Computed values

At the r2SCAN level, RbNdW2O8 (C2/c) (at 300 K) shows a median free path (heat carriers) of 19 nm, a median speed (heat carriers) of 2.2 km/s and a median lifetime (heat carriers) of 8.1 ps.

According to r2SCAN+U+rVV10, Tl₃FeCl₅ (No. 97) (remark: has imaginary modes; without LO-TO splitting) has a top optical phonon of 304 cm⁻¹.

At the r2SCAN+U level, CoSb₂O₆ (cobalt antimonate) (No. 162) (remark: without LO-TO splitting) shows a top optical phonon of 662 cm⁻¹.

At the r2SCAN level, CdAl₄As₄S (No. 160) shows a rms displacement along one axis at 0 K (Cd) of 0.045 Å, a rms displacement along one axis at 0 K (Al) of 0.052 Å, a rms displacement along one axis at 0 K (As) of 0.041 Å and a rms displacement along one axis at 0 K (S) of 0.052 Å.

According to r2SCAN, Tb₃CuSnS₇ (No. 173) has a powder d of 4.28 pm/V, a largest d with pump and harmonic polarised alike of 5.53 pm/V and a Miller ratio of 0.019 pm/V.

According to HSE06+SOC, CB electrons in Sr₅P₄ (No. 64) has a Seebeck coefficient at 600 K (doping 1e+18 per cm³) of -757 μV/K, a Seebeck coefficient at 600 K (doping 1e+19 per cm³) of -558 μV/K, a Seebeck coefficient at 600 K (doping 1e+20 per cm³) of -360 μV/K and a Seebeck coefficient at 600 K (doping 1e+21 per cm³) of -160 μV/K.

At the r2SCAN level, Gd₃NCl₆ (No. 2) shows a highest phonon frequency of 573 cm-1, a mean phonon frequency of 180 cm-1, a Debye temperature of the mean phonon frequency of 346 K, a widest phonon gap of 140 cm-1, a zero point energy of 33.6 meV/atom and an isochoric specific heat at 298 K of 0.329 J/(g K).

According to HSE06+SOC, CB electrons in beta-GaAlO₃ has a Seebeck coefficient at 600 K (doping 1e+18 per cm³) of -448 μV/K, a Seebeck coefficient at 600 K (doping 1e+19 per cm³) of -255 μV/K and a Seebeck coefficient at 600 K (doping 1e+20 per cm³) of -94 μV/K.